- LiMn5Br12 (C2/m): r²SCAN+U+rVV10 density of electronic states at ε_F 0.39 per eV per atom
- SrTmIO6 (P-31c): HSE06 (remark: 4f levels left out) computed band gap E_g 4.55 eV